| Crystal | Case | Theory | Remark | C44 [GPa] | C55 [GPa] | C66 [GPa] |
|---|---|---|---|---|---|---|
| K-substituted polar orthorhombic Hf$_{0.5}$Zr$_{0.5}$O$_2$ with K on 6.25% of cation sites and 4.69% of the O sites vacant to compensate it | zero external stress, one Hf$_{15}$Zr$_{15}$K$_2$O$_{61}$ SQS supercell, one domain, index 1 for the long axis and 3 for the polar axis, pointing along P relative to fluorite | DFT (LDA) | not checked against measurements; a more distorted form of the stress-free polar phase is lower | 79 | 82 | 106 |
| polar orthorhombic Hf$_{0.25}$Zr$_{0.75}$O$_2$ with Ti substituting for 3.12% of the cations | zero external stress, one Zr$_{24}$Hf$_7$TiO$_{64}$ SQS supercell, one domain, index 1 for the long axis and 3 for the polar axis, pointing along P relative to fluorite | DFT (LDA) | not checked against measurements | 88 | 93 | 133 |
| polar Pca2₁ Hf$_{0.5}$Zr$_{0.5}$O$_2$ with cation-site fractions of 6.25% Zn and 6.25% W | zero external stress, one Hf$_{14}$Zr$_{14}$Zn$_2$W$_2$O$_{64}$ SQS supercell, one domain, index 1 for the long axis and 3 for the polar axis, pointing along P relative to fluorite | DFT-r2SCAN | not checked against measurements | 82 | 74 | 105 |
| Al/H co-substituted polar orthorhombic HfO$_2$, Al at 6.25% of the cation sublattice and H at 3.12% of the anion sublattice | zero external stress, one Hf$_{30}$Al$_2$O$_{62}$H$_2$ SQS supercell, one domain, index 1 for the long axis and 3 for the polar axis, pointing along P relative to fluorite | DFT-PBEsol | not checked against measurements | 90 | 77 | 120 |
| polar Pca2₁ ZrO$_2$ with cation-site fractions of 6.25% Ca and 6.25% Mo | zero external stress, one Zr$_{28}$Ca$_2$Mo$_2$O$_{64}$ SQS supercell, one domain, index 1 for the long axis and 3 for the polar axis, pointing along P relative to fluorite | DFT-PBEsol | not checked against measurements | 74 | 72 | 106 |
| Gd-substituted polar orthorhombic Hf$_{0.75}$Zr$_{0.25}$O$_2$ with Gd on 12.5% of cation sites and 3.12% of the O sites vacant to compensate it | zero external stress, one Hf$_{21}$Zr$_7$Gd$_4$O$_{62}$ SQS supercell, one domain, index 1 for the long axis and 3 for the polar axis, pointing along P relative to fluorite | DFT (LDA) | not checked against measurements | 74 | 69 | 101 |
| polar Pca2₁ ZrO$_2$ with cation-site fractions of 9.38% La and 9.38% V | zero external stress, one Zr$_{26}$La$_3$V$_3$O$_{64}$ SQS supercell, one domain, index 1 for the long axis and 3 for the polar axis, pointing along P relative to fluorite | r²SCAN+rVV10 | not checked against measurements; the polar phase is strongly distorted | 59 | 32 | 64 |
| polar Pca2₁ HfO$_2$ with cation-site fractions of 3.12% La and 3.12% P | zero external stress, one Hf$_{30}$LaPO$_{64}$ SQS supercell, one domain, index 1 for the long axis and 3 for the polar axis, pointing along P relative to fluorite | DFT-r2SCAN | not checked against measurements | 89 | 75 | 115 |
| polar Pca2₁ HfO$_2$ with cation-site fractions of 6.25% Sr and 6.25% Mo | zero external stress, one Hf$_{28}$Sr$_2$Mo$_2$O$_{64}$ SQS supercell, one domain, index 1 for the long axis and 3 for the polar axis, pointing along P relative to fluorite | DFT-PBEsol | not checked against measurements | 80 | 75 | 111 |
| polar orthorhombic (Pca21) Hf0.5Zr0.5O2 with Zn on 3.12% of the cation sites and W on 3.12% of the cation sites | stress-free, one quasi-random Hf15Zr15ZnWO64 cell, single domain, axis 1 the long one and 3 along the polarization as counted from fluorite | DFT-r2SCAN | not checked against measurements | 86 | 80 | 115 |